Formula & System & Theory & Remark & Initial-state gallium 1s core-electron binding energy minus its mean value in the film without defects [eV] & Initial-state ΔBE(Ga 1s) vs. the same atom without the defect [eV] \\
\hline
amorphous InGaZnO4 & Ga atom (bonded to 4 O; 2.59 Å from the defect) at an O vacancy (charge +2; the missing O was bonded to 1 Ga and 2 Zn; nearest metals Zn at 2.0 Å, Zn at 2.0 Å, Ga at 2.6 Å, Ga at 2.9 Å and In at 3.7 Å) & r2SCAN meta-GGA & not checked against measurements; a learned potential made the glass; includes a lasting rearrangement of the glass; without the cell's charged background, about 0.2 eV higher per unit of positive charge; with the core hole its sign may differ & -0.06 & 0.30 \\
amorphous 1:3:2 indium-gallium-zinc oxide & Ga atom (bonded to 4 O; 2.78 Å from the defect) at an O vacancy (charge +2; the missing O was bonded to 1 Ga and 2 Zn; nearest metals Zn at 2.4 Å, Zn at 2.6 Å, Ga at 2.8 Å, Ga at 3.4 Å and Ga at 3.4 Å) & r2SCAN meta-GGA & not checked against measurements; a learned potential made the glass; without the cell's charged background, about 0.2 eV higher per unit of positive charge; with the core hole its sign may differ & 0.60 & 0.51 \\
amorphous 1:4:1 indium-gallium-zinc oxide & Ga atom (bonded to 4 O; 2.92 Å from the defect) at interstitial H (charge -1; as H on metal; nearest metals Ga at 1.5 Å, Zn at 1.7 Å, Ga at 2.9 Å, Ga at 3.3 Å and Ga at 3.4 Å) & r2SCAN meta-GGA & not checked against measurements; a learned potential made the glass; usually not the lowest form at this charge; without the cell's charged background, about 0.2 eV higher per unit of positive charge; with the core hole its sign may differ & 0.18 & 0.01 \\
amorphous Ga2O3 & Ga atom (neighbours O at 1.85, 1.85 and 1.86 Å; H at 1.57 Å; nearest metal Ga at 3.06 Å; 1.57 Å from the defect) at an O vacancy holding one H (charge +1; as H on metal; the missing O was bonded to 4 Ga; nearest metals Ga at 1.8 Å, Ga at 2.1 Å, Ga at 2.2 Å, Ga at 2.3 Å and Ga at 3.4 Å) & r2SCAN meta-GGA & not checked against measurements; a learned potential made the glass; without the cell's charged background, about 0.2 eV higher per unit of positive charge; with the core hole its sign may differ & 0.17 & 0.14 \\